[r2SCAN] CoMn3Sc2 in Cmcm: Sc 3d partial density of states at the Fermi level per eV per Sc atom = 0.66, Mn 3d partial density of states at the Fermi level per eV per Mn atom = 0.49, Co 3d partial density of states at the Fermi level per eV per Co atom = 0.44
[r2SCAN] GaAgBa3 in C2/m: Ba 5d partial density of states at the Fermi level per eV per Ba atom = 0.88, Ag 4d partial density of states at the Fermi level per eV per Ag atom = 0.018, Ga 4s partial density of states at the Fermi level per eV per Ga atom = 0.044, Ga 4p partial density of states at the Fermi level per eV per Ga atom = 0.49
[r2SCAN] InNiMg4 in C2/c: Ni 3d partial density of states at the Fermi level per eV per Ni atom = 0.38, In 5s partial density of states at the Fermi level per eV per In atom = 0.070, In 5p partial density of states at the Fermi level per eV per In atom = 0.69
[r2SCAN] La4RhInGe4 in C2/m: Ge 4p partial density of states at the Fermi level per eV per Ge atom = 0.27
[r2SCAN] InPd6Ba2Ge in C2/m: Ba 5d partial density of states at the Fermi level per eV per Ba atom = 0.22, Pd 4d partial density of states at the Fermi level per eV per Pd atom = 0.19, In 5s partial density of states at the Fermi level per eV per In atom = 0.042, In 5p partial density of states at the Fermi level per eV per In atom = 0.48, Ge 4s partial density of states at the Fermi level per eV per Ge atom = 0.033, Ge 4p partial density of states at the Fermi level per eV per Ge atom = 0.67
[r2SCAN] PtCdPb2O6 in Cmmm: Pb 6s partial density of states at the Fermi level per eV per Pb atom = 0.033, Pb 6p partial density of states at the Fermi level per eV per Pb atom = 0.003, Cd 4d partial density of states at the Fermi level per eV per Cd atom = 0.003, Pt 5d partial density of states at the Fermi level per eV per Pt atom = 0.61, O 2p partial density of states at the Fermi level per eV per O atom = 0.055
[r2SCAN] bcc Dy: Dy 5d partial density of states at the Fermi level per eV per Dy atom = 2.01
[r2SCAN] CoHoSi2 in Cmcm: Ho 5d partial density of states at the Fermi level per eV per Ho atom = 0.47, Co 3d partial density of states at the Fermi level per eV per Co atom = 0.67, Si 3p partial density of states at the Fermi level per eV per Si atom = 0.20
[r²SCAN+rVV10] IrSr3Sb3 in C2/m: Sr 4d partial density of states at the Fermi level per eV per Sr atom = 0.28, Ir 5d partial density of states at the Fermi level per eV per Ir atom = 0.79, Sb 5s partial density of states at the Fermi level per eV per Sb atom = 0.021, Sb 5p partial density of states at the Fermi level per eV per Sb atom = 0.42
[r2SCAN] pentlandite-type Co9Se8: Co 3d partial density of states at the Fermi level per eV per Co atom = 0.73, Se 4p partial density of states at the Fermi level per eV per Se atom = 0.22
[r2SCAN] Ga5PdSc6 in Cmmm: Sc 3d partial density of states at the Fermi level per eV per Sc atom = 0.78, Pd 4d partial density of states at the Fermi level per eV per Pd atom = 0.63, Ga 4s partial density of states at the Fermi level per eV per Ga atom = 0.032, Ga 4p partial density of states at the Fermi level per eV per Ga atom = 0.25
[r²SCAN+rVV10] Bi3PdSr3 in C2/m: Sr 4d partial density of states at the Fermi level per eV per Sr atom = 0.28, Pd 4d partial density of states at the Fermi level per eV per Pd atom = 0.30, Bi 6s partial density of states at the Fermi level per eV per Bi atom = 0.029, Bi 6p partial density of states at the Fermi level per eV per Bi atom = 0.52
[r2SCAN] ZnPt4Sr2Si3 in P-4m2: Sr 4d partial density of states at the Fermi level per eV per Sr atom = 0.49, Pt 5d partial density of states at the Fermi level per eV per Pt atom = 0.33, Zn 3d partial density of states at the Fermi level per eV per Zn atom = 0.013, Si 3p partial density of states at the Fermi level per eV per Si atom = 0.59
[r2SCAN] CsC6 in P6_3/mmc: C 2p partial density of states at the Fermi level per eV per C atom = 0.17
[r2SCAN] Mg3Y2 in P4/mmm: Y 4d partial density of states at the Fermi level per eV per Y atom = 1.00
[r²SCAN+rVV10] In3Bi2 in C2/c: In 5s partial density of states at the Fermi level per eV per In atom = 0.11, In 5p partial density of states at the Fermi level per eV per In atom = 0.24, Bi 6s partial density of states at the Fermi level per eV per Bi atom = 0.040, Bi 6p partial density of states at the Fermi level per eV per Bi atom = 0.34